Calculations on LiCu3Ru2O6 [C2/m] with r2SCAN yield a largest site-resolved magnetic moment of 1.13 Bohr magnetons, a μ_0M of 0.00 T and an energy advantage of parallel spin alignment over the best alternative arrangement of -3 meV per magnetic atom.